Calculated properties

formula	system	functional	remark	bonded C–H distance [Å]	interatomic distance between bonded C atoms [Å]	vertical position with respect to the top non-H surface atom prior to adsorption [Å]
OH-terminated amorphous Al2O3 (7.2 OH nm⁻²)	C atom (in a molecule with no bond to the surface; bonded to 3 H and C; one of 3 alike) of intact adsorbed (2,4-dimethylpentadienyl)(ethylcyclopentadienyl)ruthenium, coverage 0.90 per nm²	r2SCAN+rVV10	one small patch, and a learned potential made the glass; the surface is metastable, as it has a lower form	1.09	1.53	0.7